DFT results

We ran PET-OMAD-S (machine-learned potential) on Pb2CaTe3 [P-3m1, no. 164] and found that its B_0 is 36 GPa. We ran PBEsol+D3(BJ) on CuC2N3 [Cmcm] and found that its calculated lowest direct bandgap is 1.825 eV. When Cu4Ni3Ru [Cmm2, no. 35] is calculated with PBEsol, the polycrystalline P-wave velocity is 5.645 km/s, the transverse acoustic velocity v_T in polycrystalline form is 2.820 km/s and the θ_D from elastic constants is 419.9 K. We ran HSE06 on Ca2Co3NiSi4 [C222] (remark: doubtful: it includes the strain energy of another functional's geometry) and found that its formation energy is -0.45 eV/atom. When Sn6PdSe2 [P-62m] is calculated with LDA, the N(E) within ~0.2 eV of E_F is 0.424 states/eV per atom. When NbTiN2 [P4/mmm, no. 123] is calculated with r2SCAN, the length of lattice vector a is 3.071 angstrom, the unit-cell parameter c is 4.319 angstrom, the D_calc is 6.881 g/cm³, the average nearest-neighbor distance is 2.159 angstrom, the shortest bond length from Ti to its first coordination sphere is 2.159 angstrom and the maximum first-shell Ti–neighbour separation r_max is 2.172 angstrom. When NbLiSe3 [R-3, no. 148] is calculated with PBEsol+DMFT, the highest long-lived on-site d-electron moment in the paramagnetic (PM) phase is 0.000 μ_B and the largest instantaneous d-shell magnetic moment is 1.647 μ_B. When Mo2Cu2O7 [P-1, no. 2] is calculated with HSE06, the calculated lowest direct bandgap is 2.244 eV, the polycrystalline shear modulus in the Voigt-Reuss-Hill approximation is 17.32 GPa, the Hill Young's modulus E_H is 47.65 GPa, the Poisson's ratio (Voigt–Reuss–Hill average) is 0.375, the polycrystalline P-wave velocity is 4.196 km/s and the transverse acoustic velocity v_T in polycrystalline form is 1.875 km/s. We ran mBJ on ZnMgC [P-43m, no. 215] and found that its threshold energy for strong absorption (10 per micrometer) is 2.894 eV, its reflectance at 589 nm is 26.36 %, its RI at 589 nm is 3.098, its k (589 nm) is 0.185, its RI at 193 nm is 2.512 and its k (193 nm) is 2.064. When Co2CrS4 [I-42m] is calculated with TM, the N(E) within ~0.2 eV of E_F is 0.622 states/eV per atom, the spin polarization near the Fermi level is 41.03 % and the maximum local spin moment is 1.271 μ_B. When Zr3PdSi3 [C2/m] (+4.5% biaxial strain in the (001) plane) is calculated with r2SCAN, the N(E) within ~0.4 eV of E_F is 0.444 states/eV per atom, the strain energy is 57.76 meV/atom and the mean biaxial stress (tension positive) is 11.05 GPa. When MoW2NbS8 [P3m1, no. 156] is calculated with r2SCAN+rVV10, the length of lattice vector a is 3.212 angstrom, the unit-cell parameter c is 24.76 angstrom, the D_calc is 6.104 g/cm³, the average nearest-neighbor distance is 2.422 angstrom, the shortest bond length from S to its first coordination sphere is 2.412 angstrom and the maximum first-shell S–neighbour separation r_max is 2.447 angstrom.